Computed values

1. clean (100)-oriented TiN surface, reaction [C6H6N]* + TiI4 → I* + [C6H6N]TiI3* at a full inhibitor layer of aniline (bound by aniline → C6H6N* + ½ H2; 4.5 per nm²), less one molecule per cell,, 1.78 nm² of surface per supercell: r2SCAN+rVV10 QTAIM charge of the reacting N atom at the transition state -1.27 e, QTAIM charge of the reacting I atom at the transition state -0.52 e
2. bare tungsten(110), reaction [C5H4N]* + Mo(cht)(CO)3 → [C5H4N]Mo(cht)(CO)2* + CO (Mo(cht)(CO)3 = tricarbonyl(cycloheptatriene)molybdenum) at a full inhibitor layer of pyridine (bound by pyridine → C5H4N* + ½ H2; 4.7 per nm²), 1.48 nm² of surface per supercell: r2SCAN+rVV10 (remark: a spectator ligand has slipped on or left its metal; an unconfirmed saddle) QTAIM charge of the reacting N atom at the transition state -1.14 e, QTAIM charge of the reacting Mo atom at the transition state 1.31 e, QTAIM charge of the reacting C atom at the transition state 1.15 e
3. amorphous Si3N4 with surface densities of 4.3 NH2 and 4.3 NH per nm², reaction Ru(tmm)(CO)3 → Ru(tmm)(CO)2* + CO (Ru(tmm)(CO)3 = tricarbonyl(trimethylenemethane)ruthenium) at a full inhibitor layer of pinacolborane (bound by HBpin + H* → BC6H12O2* + H2; 1.7 per nm²), less one molecule per cell,, 1.16 nm² of surface per supercell: r2SCAN+rVV10 (remark: an unconfirmed saddle; one patch of a glass that a learned potential made; the slab has a lower form) QTAIM charge of the reacting N atom at the transition state -1.55 e, QTAIM charge of the reacting Ru atom at the transition state 0.87 e, QTAIM charge of the reacting C atom at the transition state 1.08 e